Simulation summary

When a free-standing (101) film of 6 cation layers cut from tetragonal (P42/nmc) Hf0.5Zr0.5O2 (indexed on a 3.6 × 3.6 × 5.2 Å cell, Hf and Zr in alternate planes, with 2 H2O taken up on each face, doped with 1 Ti for Hf per 45 Å² cell, dopants in the outermost cation layer at the face with the higher vacuum level before doping) is calculated with r²SCAN+rVV10 (remark: not checked against measurements), the mean effective coordination number (ECoN) of Ti is 4.1, the mean titanium bond length ⟨d⟩ is 1.879 Å, the mean Ti Bader charge is 2.30 e and the bond-vector change averaged over bonds far from the dopants is 0.01 Å.